| Crystal | Space group | Theory | Result |
|---|---|---|---|
| HfVPt6 | P4/mmm | r2SCAN | interband part of Im ε(ω) at a photon energy of 0.5 eV 34; interband part of Im ε(ω) at a photon energy of 0.75 eV 34; interband part of Im ε(ω) at a photon energy of 1 eV 30; interband part of Im ε(ω) at a photon energy of 1.25 eV 27; interband part of Im ε(ω) at a photon energy of 1.5 eV 29; interband part of Im ε(ω) at a photon energy of 2 eV 33 |
| CaNi3Ga2 | P6/mmm | r2SCAN | interband part of Im ε(ω) at a photon energy of 0.5 eV 55; interband part of Im ε(ω) at a photon energy of 0.75 eV 49; interband part of Im ε(ω) at a photon energy of 1 eV 51; interband part of Im ε(ω) at a photon energy of 1.25 eV 30; interband part of Im ε(ω) at a photon energy of 1.5 eV 16; interband part of Im ε(ω) at a photon energy of 2 eV 9.1 |
| Ca2Pd5Zn2In | P4/mbm | r2SCAN | interband part of Im ε(ω) at a photon energy of 3 eV 7.7; interband part of Im ε(ω) at a photon energy of 5 eV 5.3 |
| La2PtSi | Amm2 | r2SCAN | interband part of Im ε(ω) at a photon energy of 0.5 eV 37; interband part of Im ε(ω) at a photon energy of 0.75 eV 45; interband part of Im ε(ω) at a photon energy of 1 eV 26; interband part of Im ε(ω) at a photon energy of 1.25 eV 32; interband part of Im ε(ω) at a photon energy of 1.5 eV 25; interband part of Im ε(ω) at a photon energy of 2 eV 18 |
| NaZrS2 | R-3m | r2SCAN | interband part of Im ε(ω) at a photon energy of 3 eV 4.8; interband part of Im ε(ω) at a photon energy of 5 eV 4.9 |
| Ti5Mo3 | Pmm2 | r2SCAN | interband part of Im ε(ω) at a photon energy of 3 eV 17; interband part of Im ε(ω) at a photon energy of 5 eV 12 |
| Y2Pt2Si3 | Cmcm | r2SCAN | interband part of Im ε(ω) at a photon energy of 3 eV 15; interband part of Im ε(ω) at a photon energy of 5 eV 9.9 |
| Pd8AuGa2 | Immm | r2SCAN | interband part of Im ε(ω) at a photon energy of 3 eV 11; interband part of Im ε(ω) at a photon energy of 5 eV 4.7 |